formula, space group, case, functional, remark, "κph along b (600 K, Peierls–Boltzmann equation, r²SCAN+U, mass substitution on one element) [W/m-K]", c-axis lattice thermal conductivity at 600 K from the Boltzmann transport equation in r2SCAN+U with the atomic mass of one element modified [W/m-K]
NiMg3O4, Pm-3m, "temperature: 600, mass of: Ni, mass: 24.3", "Boltzmann equation in r²SCAN+U, with Ni's mass set to 24.3", without scattering by spins, 26.12, 26.12